First-principles data

| formula | symmetry | case | functional | remark | rigid ΔW_sep per Au atom (doped minus pure crystal) [eV] | peak tensile stress in unrelaxed cleavage [GPa] | relative change in maximum cleavage stress compared with the pristine crystal [%] |
|---|---|---|---|---|---|---|---|
| cobalt | P6_3/mmc, No. 194 | cleavage along a (0001) plane doped with Au at Co sites, 1 Au per 4 primitive in-plane unit cells (planar density 4.78 × 10¹⁴ cm⁻²), electrically neutral cell, fracture plane between layers initially 1.98 Å apart | DFT-PBEsol | not checked against measurements | -0.96 | 32.3 | -11.1 |